{"compound": "ZnTe", "space_group": "F-43m", "system": "Al on Zn's site next to N on Te's site, charge 0, C3v symmetry", "method": "PBEsol at r²SCAN's lattice", "remark": "further local modes may be missing", "length of the Al–N bond at the defect center in a supercell of 64 lattice sites with single-k-point sampling [Å]": 1.888}